{"compound": "Σ51 (117)[1-10] symmetric tilt grain boundary in fcc Ir", "method": "r²SCAN", "minimum Ir–Ir separation [Å]": 2.55}